rhombohedral barium telluride (Ba3Te2) (space group R-3m, no. 166) was studied in r2SCAN+rVV10, where its ΔH_f equals -1.63 eV atom⁻¹. tetragonal HfRhCuZn intermetallic (space group I-4m2, no. 119) was studied in DFT-r2SCAN, where its ΔH_f equals -0.46 eV atom⁻¹.